Formula  Symmetry  Case  Functional  Remark  Result
delafossite AgRhO2  R-3m  C on O's site  DFT-HSE06  further charges may be stable  transition level above valence band (0/-1) 1.26 eV; transition level below conduction band (0/-1) 0.85 eV; transition level above valence band (-1/-2) 1.81 eV; transition level below conduction band (-1/-2) 0.30 eV
SrCaSi  Pnma  Si interstitial  r2SCAN with HSE06 band edges  -  unpaired electrons (charge +2) 0.00; unpaired electrons (charge +1) 1; unpaired electrons (charge 0) 0.00; unpaired electrons (charge -1) 1